DFT results

Sn2GeSiO8 (Cmmm), +4.5% biaxial strain in the (001) plane, other dimensions held by rigid-ion Morse (force field) => total energy per atom referenced to zero strain 66.20 meV per atom, mean in-plane stress σ∥ (positive = tensile) 19.94 GPa
IrRuSi4 (P4/mmm), +2% biaxial strain in the (110) plane by PET-OMat-S (machine-learned potential) (remark: doubtful: it relaxed to a cell whose proportions differ from the given one's by over 8%) => total energy per atom referenced to zero strain 6.978 meV per atom, mean in-plane stress σ∥ (positive = tensile) 3.684 GPa
GaAl2P2As (P3m1), +2% uniaxial strain along [11-20], other dimensions held by DFT (PBE) => total energy per atom referenced to zero strain 3.721 meV per atom, σ_uniaxial (tensile > 0) 2.767 GPa
Tl4PbTe3 (I4/mcm), +0.75% biaxial strain in the (001) plane by r2SCAN meta-GGA => total energy per atom referenced to zero strain 0.615 meV per atom, mean in-plane stress σ∥ (positive = tensile) 0.399 GPa
rutile ZnF2 (P42/mnm), -1.5% uniaxial strain along [001] by DFT (PBE) => total energy per atom referenced to zero strain 1.068 meV per atom, σ_uniaxial (tensile > 0) -1.700 GPa
ordered Si2.5Ge0.5N4 (Pm), +1.5% biaxial strain in the (001) plane by SevenNet-l3i5+D3(BJ) (machine-learned potential) => total energy per atom referenced to zero strain 5.906 meV per atom, mean in-plane stress σ∥ (positive = tensile) 5.811 GPa
InP (indium(III) phosphide), -1% biaxial strain in the (001) plane by GFN1-xTB (tight binding) => total energy per atom referenced to zero strain 1.283 meV per atom, mean in-plane stress σ∥ (positive = tensile) -0.784 GPa
2H-tungsten(IV) selenide, -0.8% uniaxial strain along [1-100] by vdW-DF-cx => total energy per atom referenced to zero strain 0.746 meV per atom, σ_uniaxial (tensile > 0) -1.472 GPa
Ti2ZrSr3O9 (P4/mmm), +2% biaxial strain in the (110) plane by MACE-MPA-0 (machine-learned potential) => total energy per atom referenced to zero strain 10.09 meV per atom, mean in-plane stress σ∥ (positive = tensile) 5.946 GPa
ordered Zr0.25Ti0.75Si (P21/m), +2.25% uniaxial strain along [010] by r2SCAN meta-GGA => total energy per atom referenced to zero strain 4.874 meV per atom, σ_uniaxial (tensile > 0) 4.682 GPa
SrCeO3 (P3m1), +0.8% biaxial strain in the (0001) plane by r2SCAN meta-GGA => total energy per atom referenced to zero strain 1.248 meV per atom, mean in-plane stress σ∥ (positive = tensile) 1.862 GPa
ordered Hf0.5Zr0.5GeO4 (P2), -1% biaxial strain in the (100) plane by DFT (PBE) => total energy per atom referenced to zero strain 1.543 meV per atom, mean in-plane stress σ∥ (positive = tensile) -1.918 GPa
Ge5Si (Imm2), +1% biaxial strain in the (001) plane by GFN1-xTB (tight binding) => total energy per atom referenced to zero strain 1.559 meV per atom, mean in-plane stress σ∥ (positive = tensile) 1.041 GPa
HP3-silicon(IV) sulfide, -1.5% uniaxial strain along [100] by r2SCAN meta-GGA => total energy per atom referenced to zero strain 0.567 meV per atom, σ_uniaxial (tensile > 0) -0.552 GPa
CdPb3Se4 (C2/m), +3% biaxial strain in the (100) plane, other dimensions held by DFT (PBEsol) => total energy per atom referenced to zero strain 16.82 meV per atom, mean in-plane stress σ∥ (positive = tensile) 3.212 GPa
GaSc4Al2N7 (I4mm), +2.25% biaxial strain in the (110) plane by PET-MAD-S 1.6+D3(BJ) (machine-learned potential) => total energy per atom referenced to zero strain 13.71 meV per atom, mean in-plane stress σ∥ (positive = tensile) 9.082 GPa
Ga2CuAgSe4 (I-4), +2% biaxial strain in the (001) plane by SevenNet-l3i5 (machine-learned potential) => total energy per atom referenced to zero strain 3.193 meV per atom, mean in-plane stress σ∥ (positive = tensile) 1.050 GPa
Hg3Zn5S8 (P3m1), +3% biaxial strain in the (0001) plane, other dimensions held by MACE-MPA-0 (machine-learned potential) => total energy per atom referenced to zero strain 15.81 meV per atom, mean in-plane stress σ∥ (positive = tensile) 3.458 GPa
Si8C5Ge3 (Cm), +2.4% uniaxial strain along [001] by PET-OMat-S (machine-learned potential) => total energy per atom referenced to zero strain 4.897 meV per atom, σ_uniaxial (tensile > 0) 4.575 GPa
ordered MgGe0.5Sn0.5N2 (Pc), +2% biaxial strain in the (001) plane by MACE-MPA-0 (machine-learned potential) => total energy per atom referenced to zero strain 7.454 meV per atom, mean in-plane stress σ∥ (positive = tensile) 4.455 GPa
Ti5HfC3N3 (Cm), +3.6% biaxial strain in the (100) plane, other dimensions held by GFN1-xTB (tight binding) => total energy per atom referenced to zero strain 39.45 meV per atom, mean in-plane stress σ∥ (positive = tensile) 15.67 GPa
YGe2SbTe5 (P3m1), +2.4% uniaxial strain along [0001] by rev-vdW-DF2 => total energy per atom referenced to zero strain 2.644 meV per atom, σ_uniaxial (tensile > 0) 1.159 GPa
Mg2AsI (R3m), +1.5% biaxial strain in the (0001) plane by DFT (PBEsol) => total energy per atom referenced to zero strain 3.391 meV per atom, mean in-plane stress σ∥ (positive = tensile) 1.143 GPa
ZnMnSb2O7 (C2), +1.6% uniaxial strain along [010] by SevenNet-0 (machine-learned potential) => total energy per atom referenced to zero strain 0.411 meV per atom, σ_uniaxial (tensile > 0) 0.551 GPa